Within AM05, Hf2Mo3VC6 (P3m1) (on the lattice of Hf2Ta3VC6) is found to have a mean density of states in a window of roughly ±0.4 eV centred on EF of 0.481 states/eV per atom.